- MgCd2HgTe4 in Pm: PET-OMat-S (machine-learned potential) bulk modulus B 34 GPa
- AgCuB2Se4 in P-1: PET-OMat-S (machine-learned potential) bulk modulus B 28 GPa
- Al2NP in Cm: GGA-PBEsol bulk modulus B 126 GPa
- VHfS4 in P2/m: rVV10 bulk modulus B 42 GPa